DFT results

- cubic BaZrO3 (space group Pm-3m): LDA wavenumber of the lowest-lying optical phonon at the Brillouin zone centre (negative if imaginary) 103.2 1/cm, ⟨ε_∞⟩ 4.928; vs observed: electronic permittivity 4
- MgLa2O4 (space group I4/mmm), +1.5% shear strain between [110] and [001]: MACE-MPA-0+D3(BJ) (machine-learned potential) E(ε) − E(0) 0.711 meV per atom, τ_shear 1.128 GPa
- PbCa3O4 (space group C2/m): PBEsol (remark: without LO-TO splitting) maximum zone-center phonon frequency (no LO-TO splitting) 450 1/cm
- ZrSi2O6 (space group C2/c): rigid-ion Morse (force field) incompressibility 128 GPa
- terbium cobalt nickel germanide (Tb₉CoNi₄Ge₈) (space group Immm): PBE lattice parameter a 4.201 Å, b 9.153 Å, length of lattice vector c 22.71 Å
- ordered CuGa₀.₅Al₀.₅O₂ (space group P-3m1): PBE cell volume per atom 10.8 Å³/atom
- Er-Ni-Ga compound ErNiGa₄ (space group Cmcm): PBE (remark: 4f levels left out) calculated gap between occupied and unoccupied bands at the sampled k-points (may overestimate the band gap, reported as 0 below 0.1 eV) 0.00 eV
- Tl5VF8 (space group R-3m): r²SCAN largest atomic spin magnetic moment 1.850 μB
- titanium tantalum carbide (TiTaC₂) (space group P4/mmm): r²SCAN N(E) within ~0.2 eV of E_F 0.283 states/eV per atom, mean magnitude of the group velocity on the Fermi surface 7.342 10⁵ m/s, G_H 220.0 GPa, VRH Young's modulus 531.6 GPa, elastic stiffness constant C11 594.5 GPa, elastic stiffness constant C12 177.2 GPa
- ScInN2 (space group C2/m), +0.8% biaxial strain in the (001) plane: PET-OMAD-S (machine-learned potential) cell volume per atom 12.0 Å³/atom
- elpasolite LaLiCs₂Cl₆: PBE cell volume per atom 31.9 Å³/atom
- NbTaCN (space group P-6), -2% axial strain in the [0001] direction: PBE average lateral strain 0.473 %
- magnesium zinc oxide (MgZn₂O₃) (space group I-4m2): PBE cell volume per atom 12.5 Å³/atom
- La-Ga compound LaGa₂ (space group P6/mmm), biaxially strained by +0.5% in the (0001) plane: PBEsol (remark: doubtful) strain perpendicular to the (0001) plane -0.392 %
- barium cadmium fluoride (Ba₃CdF₈) (space group Pm), +2.4% axial strain in the [100] direction: HSE06@PBE calculated lowest direct bandgap 6.979 eV
- Nb₂Si₂CGe₃ (space group Amm2): PET-OMat-S (machine-learned potential) wavenumber of the lowest-lying optical phonon at the Brillouin zone centre (negative if imaginary) -88.17 1/cm
- Sr-La compound SrLa (space group P-6m2): AM05 incompressibility 22 GPa
- strontium tin oxide (SrSnO₂) (space group P4mm): SevenNet-l3i5+D3(BJ) (machine-learned potential) (remark: doubtful: it relaxed to a cell whose proportions differ from the given one's by over 8%) elastic stiffness constant C11 78.60 GPa, elastic stiffness constant C12 95.40 GPa, elastic stiffness constant C13 52.74 GPa, elastic stiffness constant C33 60.52 GPa, elastic stiffness constant C44 25.99 GPa
- rhombohedral perovskite AlLaO₃: r²SCAN wavenumber of the lowest-lying optical phonon at the Brillouin zone centre (negative if imaginary) 32.11 1/cm
- ordered Zr₀.₅Hf₀.₅Si₀.₅Ge₀.₅ (space group Pmm2): PBEsol N(E) within ~0.2 eV of E_F 0.406 states/eV per atom
- AgAlSe2 (space group Pm): PBEsol (remark: doubtful: the average over energy may be far from the value at the Fermi level itself, and can even change the other way) N(E) within ~0.4 eV of E_F 0.393 states/eV per atom
- ordered Ge₁.₅Si₁.₅N₄ (space group R3): PET-OMat-S+D3(BJ) (machine-learned potential) (remark: without LO-TO splitting) maximum zone-center phonon frequency (no LO-TO splitting) 902 1/cm
- PdP2 (space group C2/c), +1.5% biaxial strain in the (001) plane, other dimensions held: PBEsol wavenumber of the lowest-lying optical phonon at the Brillouin zone centre (negative if imaginary) 117.9 1/cm
- Pt6GaAs (space group P4/mmm): PET-OMAD-S (machine-learned potential) G_H 51.05 GPa, VRH Young's modulus 142.1 GPa, elastic stiffness constant C11 269.2 GPa, elastic stiffness constant C12 196.8 GPa, elastic stiffness constant C13 187.9 GPa, elastic stiffness constant C33 276.8 GPa